First-principles data

## clean Cu(111) surface, (2,4-dimethylpentadienyl)(ethylcyclopentadienyl)ruthenium adsorbed on a full inhibitor layer of 3-hexyne (bound by hexyne → C6H9* + ½ H2; 2.7 per nm²), less one molecule per cell,, cell footprint 1.48 nm²
r2SCAN+rVV10 results
minimum interatomic distance between H of the adsorbed molecule and Cu of the substrate surface: 2.55 Å
precursor Ru height above the top non-hydrogen atom of the undisturbed layer: 1.8 Å
net QTAIM (Bader) charge of the adsorbed species: -0.02 e

## bare W-terminated WC(0001), reaction Hf(NEtMe)4 → C12H31HfN4* + H* (by C-H scission; Hf(NEtMe)4 = tetrakis(ethylmethylamido)hafnium), supercell area 0.88 nm², p_gas = 10 Pa
transition-state theory on r2SCAN+rVV10 results
remark: this method missed its lab check on sticking probabilities; a lower, reacted state exists; crowded by its periodic images
Arrhenius activation energy of the reaction from the adsorbed state at 250 °C: 0.27 eV
log10 of the first-order pre-exponential factor for reaction of the adsorbed species in s⁻¹ at 250 °C: 12.4
log10 of the surface reaction rate constant relative to the adsorbed state, k in s⁻¹, T = 250 °C: 9.7
log10 k_r (reverse reaction, k_r in s⁻¹) at 250 °C: 3.7
log10 of the reactive sticking coefficient at 250 °C: 0.0

## methylated amorphous SiO2 (a model of SiOCH), with 2.8 Si-CH3 and 1.4 OH per nm², reaction OH* + PhPO3H2 → C6H6O3P* + H2O (PhPO3H2 = phenylphosphonic acid), 1.45 nm² cell, gas at 10 Pa
transition-state theory on ωB97M-V//r2SCAN+rVV10 results
remark: not checked against measurements; one patch of a glass that a learned potential made; the slab may have a lower form
E_a,des of the gaseous product at 250 °C (Arrhenius): 0.35 eV
log10 k_des (k_des in s⁻¹) for the gaseous product at 250 °C: 11.7

## a-HfO2 slab with 6.7 surface OH per nm², trichloro(cyclopentadienyl)hafnium adsorbed on a full inhibitor layer of butanethiol (bound by BuSH + OH* → C4H9S* + H2O; 3.3 per nm²), cell footprint 1.19 nm²
transition-state theory on HSE06-D3(BJ)//r2SCAN+rVV10 results
remark: not checked against measurements; one patch of a glass that a learned potential made; with estimated vibrations
Arrhenius E_a for molecular desorption at 250 °C: 1.52 eV
common logarithm of k_des in s⁻¹ for the molecularly adsorbed species leaving intact at 150 °C: 0.8
common logarithm of k_des in s⁻¹ for the molecularly adsorbed species leaving intact at 250 °C: 4.3
common logarithm of k_des in s⁻¹ for the molecularly adsorbed species leaving intact at 350 °C: 6.6

## hydroxylated wurtzite ZnO(0001), with 5.6 bridging OH per nm², reaction Ru(tmm)(CO)3 → Ru(tmm)(CO)2* + CO (Ru(tmm)(CO)3 = tricarbonyl(trimethylenemethane)ruthenium) at a full inhibitor layer of (dimethylamino)trimethylsilane (bound by SiMe3(NMe2) + H* → SiC3H9* + C2H7N; 2.8 per nm²), 1.44 nm² cell, gas at 10 Pa
transition-state theory on HSE06-D3(BJ)//r2SCAN+rVV10 results
remark: not checked against measurements; a structure isn't fully relaxed; from a constrained structure, not a true saddle; the final products' energy is unknown; the polar slab has an unscreened field; with estimated vibrations
log10 of the net rate per site in s⁻¹ at 150 °C, ignoring competing reactions: -37.0
log10 of the net rate per site in s⁻¹ at 250 °C, ignoring competing reactions: -30.1
log10 of the net rate per site in s⁻¹ at 350 °C, ignoring competing reactions: -25.5

## W(110) surface covered by half a monolayer of oxygen on triply coordinated sites in a (2×1) pattern, reaction Ru(EtCp)2 → C14H17Ru* + H* (by C-H scission, on the surface's metal atoms; Ru(EtCp)2 = bis(ethylcyclopentadienyl)ruthenium) at a full inhibitor layer of aniline (bound by aniline → C6H6N* + ½ H2; 3.5 per nm²), supercell area 1.70 nm², p_gas = 10 Pa
transition-state theory on optB88-vdW//r2SCAN+rVV10 results
remark: not checked against measurements; an unconfirmed saddle; assumes that the H is carried off; the inhibitors move aside, over an unknown barrier; with estimated vibrations
log10 of the net rate per site in s⁻¹ at 150 °C, ignoring competing reactions: -22.2
log10 of the net rate per site in s⁻¹ at 250 °C, ignoring competing reactions: -18.1
log10 of the net rate per site in s⁻¹ at 350 °C, ignoring competing reactions: -15.4

## bare (100) face of TiN, (cyclopentadienyl)indium adsorbed on a full inhibitor layer of butanethiol (bound by BuSH → C4H9S* + ½ H2; 5.6 per nm²), less one molecule per cell,, supercell area 1.78 nm², p_gas = 10 Pa
transition-state theory on r2SCAN+rVV10 results
remark: not checked against measurements; its electronic state is in doubt; the reference layer relaxed to a lower form; with estimated vibrations
log10 of the fractional coverage of physisorbed or chemisorbed intact molecules in equilibrium with the gas at 250 °C, not counting reactions: -9.3

## clean Rh(111) surface, MoOCl4 adsorbed, supercell area 0.99 nm², p_gas = 10 Pa
transition-state theory on rev-vdW-DF2//r2SCAN+rVV10 results
remark: this method missed its lab check on desorption; a lower, reacted state exists; its electronic state is in doubt; r2SCAN+rVV10's magnetism here may be an artefact
log10 of the fractional coverage of physisorbed or chemisorbed intact molecules in equilibrium with the gas at 250 °C, not counting reactions: 0.0

## clean Ru(0001) surface, reaction Hf(NMe2)4 → C8H23HfN4* + H* (by C-H scission; Hf(NMe2)4 = tetrakis(dimethylamido)hafnium) at a full inhibitor layer of butylsilane (bound by SiH3(nBu) → SiC4H10* + H2; 6.3 per nm²), less one molecule per cell,, supercell area 1.57 nm², p_gas = 10 Pa
transition-state theory on r2SCAN+rVV10 results
remark: not checked against measurements; a surface atom is drawn up, over an unknown barrier; from a constrained structure, not a true saddle; the reference layer relaxed to a lower form; with estimated vibrations
Arrhenius activation energy of the reaction from the adsorbed state at 250 °C: 5.43 eV
log10 of the first-order pre-exponential factor for reaction of the adsorbed species in s⁻¹ at 250 °C: 8.6
log10 of the surface reaction rate constant relative to the adsorbed state, k in s⁻¹, T = 250 °C: -43.7
log10 of the reactive sticking coefficient at 250 °C: -57.8

## β-Si3N4(0001) with 6.0 OH and 6.0 NH per nm², carrying the product of O-H* + Mo(NMe2)4 → O-Mo(NMe2)3* + HNMe2, reaction Mo(NMe2)3* + H2 → MoH(NMe2)2* + HNMe2, cell footprint 1.50 nm²
rev-vdW-DF2//r2SCAN+rVV10 results
remark: not checked against measurements; a bond of the adsorbed molecule is much longer than in the gas; the precursor's own reaction is doubtful; the slab has a lower form
activation energy from the adsorbed state: 1.08 eV

## distorted cubic TaN(100), bare, reaction [C5H4N]* + HfCl4 → Cl* + [C5H4N]HfCl3* at a full inhibitor layer of pyridine (bound by pyridine → C5H4N* + ½ H2; 5.2 per nm²), supercell area 1.54 nm², p_gas = 10 Pa
transition-state theory on r2SCAN+rVV10 results
remark: not checked against measurements; from a constrained structure, not a true saddle; its electronic state is in doubt; the final products' energy is unknown; the ideal slab's distortion is peculiar to this cell; the reference layer relaxed to a lower form; with estimated vibrations
log10 of the net rate per site in s⁻¹ at 150 °C, ignoring competing reactions: -44.7
log10 of the net rate per site in s⁻¹ at 250 °C, ignoring competing reactions: -36.4
log10 of the net rate per site in s⁻¹ at 350 °C, ignoring competing reactions: -30.7

## a-Al2O3 slab with 7.2 surface OH per nm², reaction acetone → acetone* (bound by its C and its O, with one of the surface's OH pulled off it and onto the C in the product's settled form), supercell area 1.11 nm², p_gas = 10 Pa
transition-state theory on r2SCAN+rVV10 results
remark: this method missed its lab check on sticking probabilities; a lower path may exist; one patch of a glass that a learned potential made; the slab has a lower form
log10 k_r (reverse reaction, k_r in s⁻¹) at 250 °C: 6.7

## Si(100)-(2×1), with one Cl on each dimer atom, reaction Ru(tmm)(CO)3 → Ru(tmm)(CO)2* + CO (Ru(tmm)(CO)3 = tricarbonyl(trimethylenemethane)ruthenium), 1.18 nm² cell, gas at 10 Pa
transition-state theory on optB88-vdW//r2SCAN+rVV10 results
remark: r2SCAN+rVV10 missed its lab check on sticking probabilities
Arrhenius activation energy of the reaction from the adsorbed state at 250 °C: 1.72 eV
log10 of the surface reaction rate constant relative to the adsorbed state, k in s⁻¹, T = 250 °C: -2.6
log10 k_r (reverse reaction, k_r in s⁻¹) at 250 °C: 8.2
log10 of the reactive sticking coefficient at 250 °C: -15.9

## hydroxylated rutile SnO2(110) carrying 4.7 terminal OH per nm² and 4.7 bridging OH per nm², reaction O-H* + Ru(EtCp)2 → O-Ru(EtCp)* + EtCpH (Ru(EtCp)2 = bis(ethylcyclopentadienyl)ruthenium), supercell area 1.29 nm², p_gas = 10 Pa
transition-state theory on r2SCAN+rVV10 results
remark: this method missed its lab check on sticking probabilities; an electron probably moves on adsorption; sensitive to the slab's thickness
Arrhenius activation energy of the reaction from the adsorbed state at 250 °C: 2.08 eV
log10 of the first-order pre-exponential factor for reaction of the adsorbed species in s⁻¹ at 250 °C: 13.5
log10 of the surface reaction rate constant relative to the adsorbed state, k in s⁻¹, T = 250 °C: -6.6

## bare C54-TiSi2(001), reaction C4H10O3P* + H2O → BuPO3H2 + OH* at a full inhibitor layer of butylphosphonic acid (bound by BuPO3H2 → PC4H10O3* + H*; 3.8 per nm²), 1.57 nm² cell
r2SCAN+rVV10 results
remark: this method missed its lab check on layers' densities and losses; the slab has a lower form
ΔE_rxn (separated reactants → adsorbed products): -0.13 eV
ΔE_rxn (separated reactants → separated products): 2.78 eV
desorption energy E_des of the gas-phase product: 2.90 eV

## disordered RuO2 layer on Ru(0001), with 3.8 OH per nm² (a model of ruthenium's native oxide), reaction O-H* + Ru(tmm)(CO)3 → O-Ru(CO)3(tmm·H)* (Ru(tmm)(CO)3 = tricarbonyl(trimethylenemethane)ruthenium) at a full inhibitor layer of acetylacetone (enol) (bound by Hacac + OH* → C5H7O2* + H2O; 2.5 per nm²), less one molecule per cell,, supercell area 1.57 nm², p_gas = 10 Pa
transition-state theory on r2SCAN+rVV10 results
remark: not checked against measurements; from a constrained structure, not a true saddle; one patch of a glass that a learned potential made; the true top may be higher; with estimated vibrations
log10 of the first-order pre-exponential factor for reaction of the adsorbed species in s⁻¹ at 250 °C: 12.4
log10 of the surface reaction rate constant relative to the adsorbed state, k in s⁻¹, T = 250 °C: 1.4
log10 k_r (reverse reaction, k_r in s⁻¹) at 250 °C: 3.6
log10 of the forward rate per site in s⁻¹ at 250 °C, ignoring the reverse reaction: -4.5

## bare CoSi2(111) with the surface stacking sequence Si/Co/Si, HfCl4 adsorbed on a full inhibitor layer of butanethiol (bound by BuSH → C4H9S* + H*; 3.6 per nm²), supercell area 1.10 nm², p_gas = 10 Pa
transition-state theory on optB88-vdW//r2SCAN+rVV10 results
remark: not checked against measurements; with estimated vibrations
log10 of the fractional coverage of physisorbed or chemisorbed intact molecules in equilibrium with the gas at 250 °C, not counting reactions: -8.1

## OH-terminated hexagonal La2O3(0001) at a coverage of 10.0 OH nm⁻², reaction [C4H9S]* + HfCl4 → Cl* + [C4H9S]HfCl3 at a full inhibitor layer of butanethiol (bound by BuSH + OH* → C4H9S* + H2O; 5.8 per nm²), less one molecule per cell,, supercell area 1.20 nm², p_gas = 10 Pa
transition-state theory on optB88-vdW//r2SCAN+rVV10 results
remark: not checked against measurements; from a constrained structure, not a true saddle; other bonds change too; the slab has a lower form; the surface has many forms, and lower ones may exist; the true top may be higher; with estimated vibrations
log10 of the net rate per site in s⁻¹ at 150 °C, ignoring competing reactions: -5.3
log10 of the net rate per site in s⁻¹ at 250 °C, ignoring competing reactions: -4.8
log10 of the net rate per site in s⁻¹ at 350 °C, ignoring competing reactions: -4.4

## amorphous WO3 with 4.1 OH/nm² (model of the native oxide on W), reaction C4H10O3P* + H* → C4H10 + HO3P* at a full inhibitor layer of butylphosphonic acid (bound by BuPO3H2 + OH* → PC4H10O3* + H2O; 1.4 per nm²), cell footprint 1.46 nm²
transition-state theory on rev-vdW-DF2//r2SCAN+rVV10 results
remark: r2SCAN+rVV10 missed its lab check on layers' densities and losses; a lower path may exist; one patch of a glass that a learned potential made; with estimated vibrations
decadic logarithm of the rate constant for the forward step in s⁻¹ at 250 °C: -12.4

## amorphous Ta2O5 surface with an OH density of 4.7 nm⁻² and chemisorbed O-Ru(EtCp)* formed when Ru(EtCp)(NC4H4) reacts at O-H* and releases pyrrole, reaction Ru(EtCp)* + H2 → RuH* + EtCpH, cell footprint 1.27 nm²
rev-vdW-DF2//r2SCAN+rVV10 results
remark: not checked against measurements; one patch of a glass that a learned potential made; the slab has a lower form
ΔE_rxn (separated reactants → adsorbed products): -0.07 eV
ΔE_rxn (separated reactants → separated products): 1.98 eV
desorption energy E_des of the gas-phase product: 2.05 eV

## clean Co(0001) surface, MoCl5 adsorbed on a full inhibitor layer of ethanol (bound by EtOH → C2H5O* + ½ H2; 5.4 per nm²), cell footprint 1.47 nm²
transition-state theory on rev-vdW-DF2//r2SCAN+rVV10 results
remark: not checked against measurements; it binds more strongly between the inhibitors; the adsorbed precursor is ionized, so this holds only at about one per cell; with estimated vibrations
Arrhenius E_a for molecular desorption at 400 °C: 1.35 eV
common logarithm of k_des in s⁻¹ for the molecularly adsorbed species leaving intact at 250 °C: 3.8
common logarithm of k_des in s⁻¹ for the molecularly adsorbed species leaving intact at 400 °C: 6.8
common logarithm of k_des in s⁻¹ for the molecularly adsorbed species leaving intact at 550 °C: 8.6

## H-terminated Si0.5Ge0.5(100)-(2×1) (one H per dimer atom), reaction Ge-H* + MoOCl4 → Ge-Cl* + MoHOCl3, supercell area 1.22 nm², p_gas = 10 Pa
transition-state theory on optB88-vdW//r2SCAN+rVV10 results
remark: r2SCAN+rVV10 missed its lab check on sticking probabilities; an electron probably moves on adsorption; one random arrangement of the alloy; with estimated vibrations
log10 of the net rate per site in s⁻¹ at 150 °C, ignoring competing reactions: 1.6
log10 of the net rate per site in s⁻¹ at 250 °C, ignoring competing reactions: 1.2
log10 of the net rate per site in s⁻¹ at 350 °C, ignoring competing reactions: 0.9
log10 of the net rate per site in s⁻¹ at 450 °C, ignoring competing reactions: 0.8

## clean Mo(110) surface, Mo(CO)6 adsorbed on a full inhibitor layer of 3-hexyne (bound by hexyne → C6H9* + ½ H2; 3.3 per nm²), cell footprint 1.54 nm²
r2SCAN+rVV10 results
remark: not checked against measurements
energy change on adsorption of the intact molecule (negative if bound): -0.48 eV

## amorphous TiO2 at an OH density of 4.1 per nm² on which Ru(cymene)(chd) has bound as O-Ru(cymene)(chd·H)* by taking H from a surface O-H*, reaction Ru(cymene)(chd·H)* + H2 → RuH(cymene)* + chd·H2, supercell area 1.46 nm², p_gas = 10 Pa
transition-state theory on rev-vdW-DF2//r2SCAN+rVV10 results
remark: not checked against measurements; a lower path may exist; an approximate top, which may be no true saddle; one patch of a glass that a learned potential made
Arrhenius activation energy of the reaction from the adsorbed state at 250 °C: 1.10 eV
log10 of the surface reaction rate constant relative to the adsorbed state, k in s⁻¹, T = 250 °C: -0.1
log10 k_r (reverse reaction, k_r in s⁻¹) at 250 °C: 6.5
log10 of the reactive sticking coefficient at 250 °C: -13.2